orthorhombic ZnCdCa$_2$Se$_2$S$_2$ (Pmm2) (1/1 superlattice) was studied in GGA-PBEsol (remark: doubtful), where its hole effective mass m$_h$* harmonically averaged over directions equals 1.767 m_0. LaRbS2 (R-3m) was studied in r²SCAN, where its hole effective mass m$_h$* harmonically averaged over directions equals 0.833 m_0. Within r2SCAN-L, tetragonal Na$_2$K$_2$PoTe (P4mm) (1/1 superlattice) (remark: doubtful) is found to have a hole effective mass m$_h$* harmonically averaged over directions of 0.723 m_0. Within GLLB-SC, orthorhombic PNCl$_2$ (Cmc2$_1$) (remark: doubtful) is found to have a hole effective mass m$_h$* harmonically averaged over directions of 3.617 m_0. Within OFR2, BaCaO4 (Cmmm) (1 + 1 superlattice) is found to have a hole effective mass m$_h$* harmonically averaged over directions of 2.391 m_0. B4SbAsP2 (Pm) (1 + 1 superlattice) was studied in GFN1-xTB (tight binding), where its hole effective mass m$_h$* harmonically averaged over directions equals 0.254 m_0, its VRH shear modulus G equals 117.1 GPa, its Hill Young's modulus E$_H$ equals 277.6 GPa, its Γ-point frequency of the computational cell's topmost phonon branch equals 772.3 1/cm, its Poisson's ratio (Hill) equals 0.185 and its empirical Vickers hardness estimate equals 17.68 GPa. Within r2SCAN+rVV10, trigonal ZnMgS$_2$ (P3m1) (2/2 superlattice) is found to have a hole effective mass m$_h$* harmonically averaged over directions of 0.593 m_0. Within GGA-PBEsol, monoclinic AlScAg$_2$O$_4$ (P2/c) (2/2 superlattice) is found to have a hole effective mass m$_h$* harmonically averaged over directions of 1.625 m_0, a VRH shear modulus G of 50.24 GPa, a Hill Young's modulus E$_H$ of 135.6 GPa, a Poisson's ratio (Hill) of 0.350, a speed of sound (longitudinal, polycrystalline) of 6.022 km/s and a shear sound speed (polycrystalline) of 2.896 km/s. tetragonal Cd$_2$Ag$_2$RbCsSe$_4$ (P$\bar{4}$m2) (1/1 superlattice) was studied in MS-PBEl, where its hole effective mass m$_h$* harmonically averaged over directions equals 1.149 m_0. monoclinic MgSrBa$_2$Se$_2$S$_2$ (Pm) (1/1 superlattice) was studied in BEEF-vdW, where its hole effective mass m$_h$* harmonically averaged over directions equals 0.539 m_0. Within rev-vdW-DF2, hexagonal LuHBr$_2$ (P6$_3$/mmc) is found to have a hole effective mass m$_h$* harmonically averaged over directions of 1.176 m_0. Within M11-L, monoclinic AlLaSe$_2$ (Pm) is found to have a hole effective mass m$_h$* harmonically averaged over directions of 0.456 m_0. tetragonal BiMg$_2$Ba$_2$SbH$_2$ (P4mm) (1/1 superlattice) was studied in GLLB-SC, where its hole effective mass m$_h$* harmonically averaged over directions equals 0.442 m_0. rhombohedral NbSeSH (R3m) (1/1 superlattice) was studied in mBJ, where its hole effective mass m$_h$* harmonically averaged over directions equals 0.873 m_0. wurtzite MgS was studied in HSE, where its hole effective mass m$_h$* harmonically averaged over directions equals 0.703 m_0. rhombohedral ScCsO$_2$ (R$\bar{3}$m) was studied in r²SCAN, where its hole effective mass m$_h$* harmonically averaged over directions equals 1.113 m_0, its VRH shear modulus G equals 57.57 GPa, its Hill Young's modulus E$_H$ equals 145.4 GPa, its second-order elastic constant C$_{11}$ equals 224.8 GPa, its second-order elastic constant C$_{12}$ equals 69.86 GPa and its second-order elastic constant C$_{13}$ equals 32.46 GPa.